DFT results

## VBr3 (R-3), sheet, 2 layers
rev-vdW-DF2 results
largest single-site spin moment (m_max): 1.914 μB

## Fe2InS8Sc3 (R-3m, #166)
GGA-PBEsol results
largest single-site spin moment (m_max): 3.273 μB

## beta-H2NiO2, atomically thin sheet, 4-layer stack
r2SCAN+rVV10 results
largest single-site spin moment (m_max): 1.687 μB

## α-Cl3Ti (R-3, #148), atomically thin sheet, 2-layer stack
GGA-PBE results
largest single-site spin moment (m_max): 0.809 μB

## BiCeCu (110) surface (F-43m, #216), t_film = 4.8 Å
GGA-PBE results
largest single-site spin moment (m_max): 0.792 μB
electronic density of states near the Fermi level (within about 0.2 eV): 2.538 states/eV per atom
spin polarization around the Fermi energy: 55.28 %

## CuLa4NiO8 (Cmmm, #65)
PBE+U results
largest single-site spin moment (m_max): 1.505 μB

## Ba2FeNbO6 (P4/mmm)
HSE results
remark: not the ground state
largest single-site spin moment (m_max): 4.235 μB

## zinc-blende AlAs (F-43m, #216), neutral As monovacancy, cell size N_atoms = 32
PBE+D3(BJ) results
largest single-site spin moment (m_max): 0.037 μB